Computed values

1. LaY2N3 (C2/m): r²SCAN electron effective mass 0.25 m₀
2. RbClF4 (#15): r²SCAN effective mass of holes in the c direction 4.1 m₀, b-axis hole effective mass 23 m₀
3. C8H24Cu5N34 (#2): r²SCAN+rVV10 stiffness coefficient c11 36.8 GPa, stiffness coefficient c12 10.4 GPa, stiffness coefficient c13 11.4 GPa, stiffness coefficient c22 23.9 GPa, stiffness coefficient c23 8.2 GPa, stiffness coefficient c33 32.7 GPa
4. Y2GaSn2 (C2/m): r²SCAN interband contribution to ε2 at 0.5 eV 46, interband contribution to ε2 at 0.75 eV 32, interband contribution to ε2 at 1 eV 30, interband contribution to ε2 at 1.25 eV 25, interband contribution to ε2 at 1.5 eV 21, interband contribution to ε2 at 2 eV 20
5. Mg2CrRh5B2 (#127): r²SCAN minimum Rh–B interatomic distance 2.13 Å, minimum Cr–Rh interatomic distance 2.59 Å, minimum Mg–B interatomic distance 2.64 Å
6. La2Mo2O7 (#58): r²SCAN+U shifted to the HSE06 gap long-wavelength refractive index 2.46, electronic part of the relative permittivity (εel) 6.05, real refractive index (589 nm) 2.62, long-wavelength Δn 0.241, birefringence at 589 nm 0.331, optical absorption edge at 1 μm⁻¹ (direct transitions only) 2.77 eV
7. LaYTe2 (#166): r²SCAN+rVV10 width of the hyperbolic region 0.00 eV, mean imaginary dielectric constant ε₂ due to interband transitions at wavelengths of 800 to 2500 nm 3.1
8. Sr3In3Sn8 (Immm): r²SCAN 5p orbital population per Sn atom (occupied states) 2.7, normalized first moment of the occupied Sn 5p projected density of states about EF -2.96 eV